{"formula": "TiCr2Mn3", "sg": "P4/mmm, tetragonal", "xc": "r2SCAN with spin–orbit coupling", "spin magnetization [T]": 0.33}